Computed values

Q: What does PET-OMat-S (machine-learned potential) give for C1 Ge1 Si3 Sn5 (space group Cm) (-3% (001) biaxial strain)?
A: The lowest optical phonon at the zone centre (negative if imaginary) is 43.65 cm⁻¹.

Task: estimate the WC result for MnGa (space group Pm-3m).
Answer: volume 12.5 Å³ per atom